Calculated properties

formula  symmetry  system  theory  calculated bandgap energy [eV]
In2Al2N3P  P3m1  -  GGA-PBEsol  0.0
RuO₃ (ruthenium oxide)  P6₃22  -  HSE12  0.0
TiAg4  I4/m  (100) surface, 9.6 Å film  HSE  0.0
ordered ZnTa₁.₅Nb₀.₅N₄  R-3m  -  mBEEF  0.4
Cs₂ZrCl₄Br₂  C2/m  -  HSEsol  4.5
YInSe₂ (yttrium indium selenide)  R3m  (11-20) surface, 4.0 Å thick film  r²SCAN  2.4
Ti4NiAl7  Immm  (001) surface, 18.0 Å film  HSEsol  0.0
Fe₃Al₂ intermetallic  Fdd2  (010) surface, 9.2 Å thick film  HISS  0.0